DFT results

crystal; space group; method; result
MgCr3VTe8; R3m; PBEsol+DMFT; "largest long-lived d-shell local moment in the paramagnetic state 3.379 Bohr magnetons; instantaneous d-shell moment (maximum over sites) 3.591 Bohr magnetons"
Ta11Mo; Immm; HSE06; ΔE_f -0.04 eV per atom